Within r²SCAN+rVV10, a (010) slab of Mg3Se2S (No. 9) is found to have a surface energy of 0.69 J m⁻². The (110) surface of YMgCu4 (F-43m) was studied in DFT (r2SCAN), where its surface energy equals 1.55 J m⁻². A (411) slab of Pt8Ge (No. 139) was studied in DFT (r2SCAN), where its surface energy equals 1.66 J m⁻². Within DFT (r2SCAN), a (331) slab of cubic CaF2 is found to have a surface energy of 0.65 J m⁻². Experimentally, CaF2 (fluorite, Fm-3m) has a surface energy of 0.45 J/m² (controlled cleavage). A (101) slab of chalcopyrite AgInTe2 was studied in DFT (r2SCAN), where its surface energy equals 0.30 J m⁻². A (100) slab of BaSrScGaSnO3 (No. 129) was studied in DFT (r2SCAN), where its surface energy equals 0.75 J m⁻². Within DFT (r2SCAN), the (10-10) surface of Ca12RhCu11As12 (P-62m) is found to have a surface energy of 1.14 J m⁻². A (201) slab of ScNi3Cu2 (No. 65) (NM calculation) was studied in DFT (r2SCAN), where its surface energy equals 1.90 J m⁻². Within r²SCAN+rVV10, a (111) slab of TiZnGa2 (No. 123) is found to have a surface energy of 1.47 J m⁻². A (0001) slab of Ba2Au12Ge7 (No. 147) was studied in DFT (r2SCAN) (remark: perhaps lowered by a distortion), where its surface energy equals 0.63 J m⁻². A (211) slab of RbNi2P4 (No. 139) (NM calculation) was studied in DFT (PBEsol), where its surface energy equals 0.65 J m⁻². Within DFT (r2SCAN), a (100) slab of ScGa2RhO6 (No. 11) is found to have a surface energy of 0.69 J m⁻². The (01-19) surface of Ba5Si4O8Cl10 (P-3m1) was studied in DFT (r2SCAN), where its surface energy equals 0.44 J m⁻². The (110) surface of Ti3Ta2Re4Pd (P4/mmm) was studied in DFT (r2SCAN), where its surface energy equals 2.99 J m⁻². A (101) slab of BaTa2O6 (No. 123) was studied in DFT (r2SCAN), where its surface energy equals 0.91 J m⁻². Within DFT (r2SCAN), a (100) slab of NaLi5Cu4Be5Sn4SiS20 (No. 82) is found to have a surface energy of 0.63 J m⁻².